{"compound": "dimer-reconstructed (100) face of Si0.5Ge0.5 with OH bound to each dimer's silicon atom and H to its germanium partner, alternating sides along the row", "system": "etch step (*Ge)2(*GeH)Si(OH) + HF(g) → (*Ge)2(*GeH)SiF + H2O(g) (HF replacing OH), site: Si, initial bonds: O 1.66 Å, Ge 2.39 Å, Ge 2.39 Å, Ge 2.46 Å, bond broken: 1.66 Å, cell area: 1.22 nm²", "method": "r²SCAN+rVV10", "remark": "not checked against measurements; one random arrangement of the alloy", "adsorption energy ΔE_ads of the unreacted species (more negative = more strongly bound) [eV]": -0.70, "reaction energy from separated reactants to separated products [eV]": -0.40, "reaction energy ΔEr (free reactants to adsorbed products, desorption excluded) [eV]": -0.87, "desorption energy E_des of the volatile product [eV]": 0.46}
{"compound": "α-cristobalite SiO2(101) with single silanols (one OH per surface Si) at 4.9 per nm²", "system": "reaction O-ZrCl3* + NH3 → O-ZrCl2(NH2)* + HCl (co-reactant's ligand exchange; following O-H* + ZrCl4 → O-ZrCl3* + HCl; the grafted Zr is bonded to one O and one OH of the surface), 1.63 nm² simulation cell", "method": "rev-vdW-DF2//r²SCAN+rVV10", "remark": "not checked against measurements", "E_ads of the unreacted molecule (negative = bound) [eV]": -1.12, "reaction energy from separated reactants to separated products [eV]": 0.90, "reaction energy at the most stable site found, from separated reactants to separated products [eV]": 0.82, "E(adsorbed products) − E(separated reactants), before desorption [eV]": 0.62, "desorption energy of the gas-phase product [eV]": 0.28}
{"compound": "Si(110), with one H on each top Si atom", "system": "etch step (*Si)(*SiH)SiCl2 + HCl(g) → (*Si)SiCl3 + *SiH2 (HCl breaking the Si-Si chain bond; once the site has reacted with 1 HCl), 1.25 nm² cell", "method": "HSE06-D3(BJ)//r²SCAN+rVV10 with a ωB97M-V cluster correction", "remark": "not checked against measurements", "adsorption energy ΔE_ads of the unreacted species (more negative = more strongly bound) [eV]": -0.18, "reaction energy from separated reactants to product [eV]": 0.41}
{"compound": "β-Si3N4(0001) with NH2 and NH coverages of 6.0 and 6.0 nm⁻²", "system": "etch step (*N)2SnF2 + H2O(g) → (*N)SnF2(OH) + *NH (H2O breaking the Sn-N back bond; once the site has reacted with 1 HF; Sn in place of the reacting Si atom; the site also has a dative bond to *NH2), lateral cell size: 1.50 nm²", "method": "RPBE//r²SCAN+rVV10", "remark": "not checked against measurements", "adsorption energy ΔE_ads of the unreacted species (more negative = more strongly bound) [eV]": -0.22, "reaction energy from separated reactants to product [eV]": 0.08}